Computed values

With MACE-MPA-0 (machine-learned potential), we obtain for the (11-20) face of Be2 Ca1 P2 (No. 164) (9.3 Å film) a γ_surf of 0.78 J/m². Calculations on substitutional sulfur on the phosphorus site (next to 3 B) in B1 In1 P2 (No. 160) (25% S) with r2SCAN yield a density of states within about 0.4 eV of the Fermi energy of 0.215 states/eV per atom. With HSE06, we obtain for a neutral vacancy on the platinum sublattice (site 1 of 5) in Pd1 Pt14 W1 (No. 123) (32-atom cell, from the pure elements) (remark: doubtful: it includes the strain energy of another functional's geometry) an E_f of 1.04 eV. With HSE12, we obtain for substitutional indium on the bismuth site in Ag1 Bi1 Yb1 (No. 186) (1 in 12) a density of states within about 0.4 eV of the Fermi energy of 0.156 states/eV per atom. With r2SCAN, we obtain for the (0001) surface of Hf2Se (P63/mmc) (12.2 Å film) a work function Φ of 4.15 eV. With r2SCAN+D3(BJ), we obtain for La2 O6 Ru1 Sr1 (No. 148) (remark: doubtful) a calculated largest gap near EF of 1.495 eV. With HSE06+D3, we obtain for a 2D slab of H1 S2 Ta1 (No. 160) (1 layer) a thickness excluding van der Waals radii of 3.240 Å and an a of 3.308 Å. Calculations on the (010) face of Cd3 Hg2 S2 Te3 (No. 8) (4.4 Å film) with MS1 yield a VBM depth below vacuum of 5.53 eV. Calculations on Ge3 Ir4 La2 Rh1 (No. 21) with r2SCAN yield a density of states within about 0.4 eV of the Fermi energy of 0.542 states/eV per atom. Calculations on Cl substituting for O (4-fold site) in La4Zr3O12 (R-3) (1 in 24) with r2SCAN (remark: doubtful) yield a net spin magnetization integrated over the cell of 0.999 μ_B. With SevenNet-l3i5 (machine-learned potential), we obtain for substitutional antimony on the tellurium site (next to 3 Hg and 1 Zn) in Hg1 Te2 Zn1 (No. 31) (1 in 16) an energy of substitution of 0.50 eV. With HSE06, we obtain for the (100) surface of CoTi2Ge2 (P4/mbm) (9.1 Å film) a calculated energy gap of 0.00 eV. Calculations on the (100) face of Ni5 Pt4 (No. 139) (11.7 Å film) with HSE06 (remark: doubtful: the cells may be in different spin or electronic states, so their differences needn't come from the stated change) yield a net magnetization of 0.77 μB per atom. Calculations on Y2ScN3 (P-3m1) with PET-MAD-S 1.6 (machine-learned potential) yield a V/N of 13.6 Å3/atom. With PBEsol, we obtain for Ge4 Ni4 Sr3 (No. 217) a density of states within about 0.4 eV of the Fermi energy of 0.608 states/eV per atom. With r2SCAN+SOC, we obtain for the (100) face of Cu1 Pd2 Ta1 (No. 139) (5.8 Å film) a work function Φ of 4.76 eV.